| formula | case | theory | remark | result |
|---|---|---|---|---|
| low-density amorphous structure of InGaZnO₄ at 5.53 grams per cubic centimetre | Ga atom (bonded to 4 O at 1.84 to 1.86 Å), undefected host, quenched structure no. 4 | r2SCAN with semicore states | such values missed their lab check; a learned potential made the glass | ⁷¹Ga QCC (C_Q) 8.8 MHz |
| In-Ga-Zn oxide (amorphous, 2:2:1 metal atomic ratio) | Ga atom (bonded to 4 O; 2.38 Å from the defect) at interstitial H (charge +1; as a hydroxyl; nearest metals Ga at 2.4 Å, In at 2.5 Å, Ga at 2.5 Å, Zn at 2.6 Å and Ga at 2.9 Å) | LAK on r2SCAN geometries | such values missed their lab check; a learned potential made the glass | ⁷¹Ga QCC (C_Q) -11.1 MHz |
| amorphous-phase Ga₂O₃ | Ga atom (bonded to 4 O; 3.24 Å from the defect) at an O vacancy holding two H (charge 0; as two H on metals; the missing O was bonded to 3 Ga; nearest metals Ga at 1.8 Å, Ga at 1.8 Å, Ga at 2.5 Å, Ga at 3.1 Å and Ga at 3.5 Å) | r2SCAN meta-GGA | such values missed their lab check; a learned potential made the glass | ⁷¹Ga QCC (C_Q) 24.5 MHz; η (EFG) 0.67 |
| In-Ga-Zn oxide (amorphous, 1:3:6 metal atomic ratio) | Ga atom (bonded to 4 O; 3.65 Å from the defect) at an O vacancy (charge +2; the missing O was bonded to 1 Ga and 3 Zn; nearest metals Zn at 2.2 Å, Ga at 2.5 Å, Zn at 2.6 Å, Zn at 2.7 Å and Zn at 3.4 Å) | LAK on r2SCAN geometries | such values missed their lab check; a learned potential made the glass | ⁷¹Ga QCC (C_Q) -17.7 MHz |
| amorphous Ga-Zn oxide (Ga:Zn = 5:1) | Ga atom (bonded to 5 O; 3.87 Å from the defect) at interstitial H (charge +1; as a hydroxyl; nearest metals Zn at 2.4 Å, Ga at 2.6 Å, Ga at 2.6 Å, Zn at 2.8 Å and Zn at 2.8 Å) | r2SCAN meta-GGA | such values missed their lab check; a learned potential made the glass | ⁷¹Ga QCC (C_Q) 21.2 MHz; η (EFG) 0.84 |
| amorphous In-Ga-Zn oxide (In:Ga:Zn = 4:1:1) | Ga atom (bonded to 4 O at 1.83 to 1.86 Å), defect-free, quenched sample 1 | r2SCAN meta-GGA | such values missed their lab check; a learned potential made the glass; the sign means little, as η is near 1 | ⁷¹Ga QCC (C_Q) -8.2 MHz; η (EFG) 0.95 |
| amorphous indium-gallium oxide (3:1 In:Ga) | Ga atom (bonded to 4 O at 1.81 to 1.89 Å) (the higher in coupling of 2 such), undefected host, quenched structure no. 1 | r2SCAN meta-GGA | such values missed their lab check; a learned potential made the glass | ⁷¹Ga QCC (C_Q) 19.0 MHz; η (EFG) 0.56 |
| In-Ga-Zn oxide (amorphous, 2:1:1 metal atomic ratio) | Ga atom (bonded to 4 O; 3.12 Å from the defect) at interstitial H (charge -1; as H on metal; nearest metals Ga at 1.7 Å, Ga at 1.7 Å, Ga at 2.8 Å, Ga at 3.1 Å and Zn at 3.3 Å) | HSE06 on r2SCAN geometries | such values missed their lab check; a learned potential made the glass; usually not the lowest form at this charge; the sign means little, as η is near 1 | ⁷¹Ga QCC (C_Q) 18.3 MHz |
| In-Ga-Zn oxide (amorphous, 1:1:2 metal atomic ratio) | Ga atom (bonded to 4 O; 3.69 Å from the defect) at an O vacancy (charge 0; the missing O was bonded to 2 Ga and 1 Zn; nearest metals Ga at 1.6 Å, Ga at 1.6 Å, Zn at 2.4 Å, Zn at 3.2 Å and Zn at 3.6 Å) | r2SCAN meta-GGA | such values missed their lab check; a learned potential made the glass | ⁷¹Ga QCC (C_Q) 11.9 MHz; η (EFG) 0.32 |
| amorphous gallium-zinc oxide (2:1 Ga:Zn) | Ga atom (bonded to 5 O at 1.88 to 2.17 Å), undefected host, quenched structure no. 1 | r2SCAN meta-GGA | such values missed their lab check; a learned potential made the glass | ⁷¹Ga QCC (C_Q) -11.4 MHz; η (EFG) 0.21 |
| In-Ga-Zn oxide (amorphous, 1:3:2 metal atomic ratio) | Ga atom (bonded to 5 O; 3.11 Å from the defect) at an O vacancy holding one H (charge +1; as H on metal; the missing O was bonded to 3 Ga; nearest metals Ga at 1.7 Å, Ga at 1.9 Å, Ga at 2.0 Å, Zn at 3.5 Å and Zn at 3.5 Å) | r2SCAN meta-GGA | such values missed their lab check; a learned potential made the glass | ⁷¹Ga QCC (C_Q) 31.4 MHz; η (EFG) 0.25 |
| amorphous gallium-zinc oxide (1:1 Ga:Zn) | Ga atom (bonded to 4 O at 1.81 to 1.96 Å), undefected host, quenched structure no. 1 | LAK on r2SCAN geometries | such values missed their lab check; a learned potential made the glass | ⁷¹Ga QCC (C_Q) 24.7 MHz |